Calculated properties

When the (1 0 0) surface plane of TiSnO4 [I-4m2] (7.8 Å film) is calculated with PBEsol+U (remark: doubtful: it includes the strain energy of another functional's geometry), the surface energy per unit area is 0.88 J/m2. When a nanosheet of BiSbS2I2 [Pmc2_1] (2 layers) is calculated with HSE06@PBE, the theoretical VBM–CBM gap is 2.29 eV. We ran DFT-r2SCAN on As-site Si (SiAs) (site 4 of 5) in In6As5Sb [Pm] (1 in 10) and found that its energy of substitution is 1.66 eV. When the (1 0 0) surface plane of RuCuAl4 [I422] (11.9 Å film) is calculated with DFT-PBEsol, the average nearest-neighbor distance is 2.496 Å, the film thickness t from the outermost nuclear positions is 10.25 Å and the minimum nearest-neighbour distance is 2.443 Å. When O-site N (NO) in LaOH [P4/nmm] (1 in 8) is calculated with DFT-PBE (remark: doubtful), the net spin magnetization integrated over the cell is 1 μ_B. We ran DFT (LDA) on the (001) surface of alpha-MoSi2 [I4/mmm] (7.8 Å film) and found that its surface energy per unit area is 2.62 J/m2. When a neutral Ga vacancy in a sheet of GaGeTe (24-atom cell) is calculated with RPBE (remark: doubtful), the work function φ is 4.73 eV. When a nanosheet of WVSe3S is calculated with DFT-PBE (remark: doubtful), the work function φ is 5.24 eV. When a neutral Ga vacancy defect (VGa) (site 1 of 5) in ordered In0.375Ga0.625N [P3m1] (48-atom cell, from the pure elements) is calculated with DFT-PBEsol, the formation energy is 7.05 eV. We ran DFT-PBEsol on the (1 0 0) surface plane of löllingite (iron diarsenide) (15.8 Å film) (remark: doubtful) and found that its surface energy per unit area is 2.38 J/m2. When NbWC [P4/nmm] is calculated with DFT-r2SCAN, the electronic density of states near the Fermi level (within about 0.4 eV) is 0.482 states/eV per atom. We ran DFT-PBE on a neutral Ta vacancy defect (VTa) in Ta4Zn5 [I4/mmm] (27-atom cell, Ta-rich) and found that its formation energy is 2.25 eV.